Calculated properties

Compound; Symmetry; Method; Remark; Formation energy [eV per atom]
hexagonal MoTaS2Se2; P-6m2; PET-OMat-S (machine-learned potential); doubtful: it includes the strain energy of another functional's geometry; -0.9